crystal & space group & case & theory & result & expt. \\
\hline
orthorhombic GdTeI & No. 59 & - & r2SCAN+rVV10 & atomic volume 38.9 Å^3/atom & - \\
GaN, doped with 10^18 cm⁻³ Mg, grown at 1050 °C with anion share 0 & - & - & our DFT code (r2SCAN) & Fermi energy at room temperature 0.180 eV; acceptor level E_A 0.218 eV & - \\
1.4 µm thick Al3GaAs4 layer with a doping concentration of 2 × 10¹⁶ cm⁻³ & - & - & GGA-PBEsol & mixing enthalpy ΔH_mix relative to the binaries 3.2 meV/atom & - \\
D022-TiGa3 & I4/mmm & (112) surface & r2SCAN+rVV10 & E_vac − E_F 4.21 eV & - \\
monoclinic calcium nitride (CaN) & No. 12 & - & r2SCAN+rVV10 & total magnetic moment per atom 0.00 μ_B/atom & - \\
tetragonal Ba-Al compound BaAl4 & No. 139 & - & GGA-PBE & ΔH_f -0.25 eV atom⁻¹ & formation enthalpy = -28 kcal/mol, or -0.243 eV/atom (298 K) \\
norbergite-type Al3BO6 & - & - & HSE & computed minimum direct band gap 7.73 eV & - \\
Ce:{Ca9Y3}[Al8](Si9Al3)O48 & - & - & VASP (LDA) & host lattice constant 11.786 Å; photon energy of the emitted light 2.459 eV & - \\
tetragonal vanadyl arsenate (VO(AsO4)) & No. 85 & - & r2SCAN+rVV10 & total magnetic moment per atom 0.00 μ_B/atom & - \\
monoclinic WOSe3 & No. 15 & - & r2SCAN+rVV10 & mass density 5.79 g/cm³; cohesive energy (E_coh) 4.49 eV atom⁻¹ & - \\
CsCl-type ZrOs & - & - & r²SCAN & computed band-gap energy 0.00 eV & band gap = 0 eV (a metal, no gap) \\
ZnBe2O3 & Imm2 & (010) surface & r²SCAN & ionisation energy 6.73 eV & - \\
Pb2SnO6 & P-31m & - & r2SCAN+rVV10 & mass density 8.31 g/cm³; signed distance to the hull of all other phases (positive above) 195 meV/atom; cohesive energy (E_coh) 4.12 eV atom⁻¹ & - \\
orthorhombic Nb-Mo-Re compound NbMo2Re & No. 71 & - & r2SCAN+rVV10 & atomic volume 15.8 Å^3/atom & - \\
rhombohedral hafnium monochloride (HfCl) & No. 166 & - & r2SCAN+rVV10 & mass density 8.22 g/cm³; signed distance to the hull of all other phases (positive above) -125 meV/atom; density of states at the Fermi level 0.18 per eV per atom & - \\
Hf in OFF-type silica with 2 Ge & - & - & our DFT code (PBE-D4) & H2O binding energy 63.4 kJ/mol; CH3CN binding energy 90.2 kJ/mol; mass density 1.83 g/cm³; D_f 6.0 Å & - \\